DFT results

- YZnPb2 in P4/nmm: PET-OMAD-S (machine-learned potential) VRH shear modulus G 25.56 GPa, Hill Young's modulus E_H 66.31 GPa, c11 84.08 GPa, c12 38.02 GPa, c13 42.36 GPa, c33 76.01 GPa